Calculated properties

Within HSE06 on r²SCAN geometries, an In atom (neighbours O at 2.06, 2.14, 2.21 and 2.30 Å; H at 1.78 Å; nearest metal In at 3.14 Å; 1.78 Å from the defect) at an O vacancy holding one H (charge -1; as H on metal; the missing O was bonded to 3 In and 1 Zn; nearest metals In at 2.0 Å, In at 2.1 Å, Zn at 2.3 Å, In at 2.5 Å and Zn at 3.3 Å) in amorphous phase of In-Ga-Zn-O with 2:1:1 cation stoichiometry (remark: such values missed their lab check, which had only other elements; a learned potential made the glass; it may ionize in a larger cell; metals trap two of the electrons, and in HSE06 such forms are almost never as stable as charge +1; includes a lasting rearrangement of the glass) is found to have a ¹¹⁵In nuclear quadrupole coupling constant (C_Q) of -439 MHz and an asymmetry η_Q of the quadrupole coupling tensor of 0.60.

Ta5Ge3 (I4/mcm) (r2SCAN structure) was studied in HSE06 hybrid DFT, where its mean Fermi velocity v_F equals 4.14 ×10⁵ m/s.